Computed values

Rh at an Ru site in a-Ru80P20, mean over sites by PBEsol on r2SCAN geometries (remark: not checked against measurements; a learned potential made the glass; sites were chosen for an easy hop of the host's atom) -> binding energy to a neighboring Ru vacancy (positive = attractive) 0.10 eV, ΔE‡ for the hop into a neighboring Ru vacancy 0.88 eV
B4 zinc(II) oxide, F_O–N_O, charge +1, spin 1/2, about Cs symmetry, nucleus: O with 4 Zn at 1.92 to 1.99 Å, 3.24 Å from the atom with the most spin, mean of 2 alike by HSE06 -> isotropic hyperfine parameter a for ¹⁷O -1.31 MHz, axial component of the ¹⁷O hyperfine tensor, (A∥ − A_iso)/2 -2.29 MHz, electric quadrupole interaction constant eQV_zz/h of O-17 -0.58 MHz, η_EFG 0.57, integrated spin magnetization in the atom's Voronoi volume 0.010 electrons, net p-electron spin within the atom's projector augmented-wave sphere 0.010 electrons
one Sr atom on defect-free freestanding single-layer 1T-ZrS2, where it lands, in a periodic sheet of 48 atoms by r2SCAN+rVV10 (remark: the spin state depends on the k-mesh) -> HOMO energy referenced to vacuum at the atom-bearing face -3.93 eV, LUMO energy relative to the vacuum level on the atom's side -3.83 eV
alpha-quartz silicon dioxide, B_Si–H_i, in its lowest form at each charge by HSEsol (remark: the supercell may bias an open shell's anisotropy; not checked against measurements) -> lowest eigenvalue of the elastic dipole tensor in charge state +1, with the Fermi level at the VBM (positive for lattice expansion) -5.1 eV, intermediate principal value of the force dipole tensor (elastic dipole, positive for dilation of the crystal) in the +1 charge state, EF at the valence band top -2.1 eV, largest elastic dipole eigenvalue at charge +1, Fermi energy at the valence-band maximum (positive if the lattice expands) -1.5 eV
diamond cubic silicon (No. 227), Si-vacancy-assisted migration of Si-site C, path: the lowest for long-range travel, charge -1 by DD-r2SCAN (remark: a rival form or path lies close; the same calculation in r2SCAN missed its lab check) -> lowest eigenvalue of the saddle-point elastic dipole tensor relative to the orientation-averaged ground state (positive for lattice expansion) -27.6 eV, middle eigenvalue of ΔP = P_saddle − ⟨P_ground state⟩, with ⟨ ⟩ the average over orientations (positive for lattice expansion) -0.4 eV, max. principal value of the migration dipole tensor, transition state minus orientational average of the ground state (> 0 for expansion) 13.8 eV
V_O near the a-Al2O3/a-InGa3Zn2O8 interface, 0.3 Å into the amorphous InGa3Zn2O8 from interface 1, total charge 0, reaction: the O vacancy + H2 → 2 H on its cations by HSE06 (remark: one path at one site in one model; the products have a lower arrangement; not checked against measurements) -> final-state energy relative to the isolated neutral site and gas-phase H2 1.08 eV
ring-opening step cyclo[C(CC)CCHCHCH]* → CCHCHCHCCC* on Al/Ni-terminated NiAl(110) by r2SCAN+rVV10//rev-vdW-DF2 (remark: not checked against measurements) -> reaction energy relative to isolated adsorbed species, without coadsorbate interactions 0.58 eV
amorphous Si3N4 with 4.3 NH2 and 4.3 NH per nm², etch step (*N)3Si(NH2) + HF(g) → (*N)2SiF(NH2) + *NH (HF breaking the Si-N back bond), at the Si that starts bonded to N at 1.72, N at 1.75, N at 1.77 and N at 1.77 Å, whose 1.77 Å bond breaks, 1.16 nm² cell by HSE06-D3(BJ)//r2SCAN+rVV10 with a ωB97M-V cluster correction (remark: r2SCAN+rVV10 missed its lab check on barriers; a higher saddle may lie on the way; its edge-sharing tetrahedra may be unusually reactive; one patch of a glass that a learned potential made; one site of one small amorphous model; the saddle covers only a later part of the step; the saddle covers only part of the step; the surface is metastable, as it has a lower form) -> reverse barrier height 2.15 eV
AlN in the flat-layer P6_3/mmc-type hexagonal structure (planarity imposed), 8.33% of cation sites occupied by Y, stress-free, one quasi-random Al44Y4N48 cell by r2SCAN+rVV10 (remark: not checked against measurements) -> lattice parameter a 3.349 Å, unit-cell edge c 4.240 Å
4H-SiC(000-1) with hydrogen surface termination, neutral P atom on C's site, 0.98 nm² cell by r2SCAN+rVV10 (remark: a state is metallic, and so sensitive to the k-mesh) -> mean length of the P atom's bonds to the host (in the third atomic layer) 2.17 Å, mean length of the P atom's bonds to the host (in the fifth atomic layer) 2.15 Å
SiI3N(C(CH3)(NCH(CH3)2))(CH(CH3)2) adsorbed on Ni-terminated δ-Ni2Si(100) (axes b < a < c) by r2SCAN+rVV10//rev-vdW-DF2 (remark: the same calculation in rev-vdW-DF2 missed its lab check on binding energies; a lower, chelated state may have been missed) -> harmonic ΔG_ads at 200 °C, 10 Pa -0.62 eV, harmonic ΔG_ads at 300 °C, 10 Pa -0.29 eV, harmonic ΔG_ads at 400 °C, 10 Pa 0.04 eV
unsupported 8-cation-layer (110) slab cleaved from ferroelectric o-Hf0.5Zr0.5O2 (Pca21), polar axis c, Hf and Zr in alternate planes, with 2 H2O taken up on each face per 37 Å² cell by r2SCAN+rVV10 (remark: not checked against measurements) -> surface stress along the 5.06 Å cell edge (tensile positive) -1.08 N/m, surface stress τ transverse to the 5.06 Å unit-cell edge (τ > 0 tensile) -0.91 N/m, magnitude of the surface shear stress along the 5.06 Å cell edge 0.08 N/m
the Σ89 (850)[001] symmetric tilt grain boundary in fcc Al by r²SCAN -> smallest distance between two Al atoms 2.51 Å
thermal ALD of CoSi on Co/Si-terminated CoSi(100) using CoH(PF3)4 and then SiH4, doses: 10 Pa for 2 s then 100 Pa for 10 s, with 5 s purges by a mean-field microkinetic model on RPBE//rev-vdW-DF2 (worse than guessing on published processes) (remark: this model missed its lab check; growth from the precursor alone may be false; no growth of CoSi; that may be false, as this functional puts deposition too far uphill) -> net Co gain per ALD cycle at a substrate temperature of 100 °C 0.00 atoms/nm², net Si gain per ALD cycle at a substrate temperature of 100 °C 0.00 atoms/nm², net Co gain per ALD cycle at a substrate temperature of 200 °C 0.00 atoms/nm², net Si gain per ALD cycle at a substrate temperature of 200 °C 0.00 atoms/nm², net Co gain per ALD cycle at a substrate temperature of 300 °C 0.00 atoms/nm², net Si gain per ALD cycle at a substrate temperature of 300 °C 0.00 atoms/nm²
gaseous RhH(NH2)Cl3 by PBE0-D3(BJ)//ωB97X-D3(BJ) (remark: the singlet is spin-contaminated, so the true gap may be twice this; a species has a lower, rearranged form) -> ΔEST (singlet minus triplet) 8.7 kJ/mol
isolated neutral Fe–Rh atom pair, lowest electronic state found, relative to the separate atoms by scalar-relativistic ωB97M-V (remark: not checked against measurements) -> interaction energy at a separation of 2 Å -1.379 eV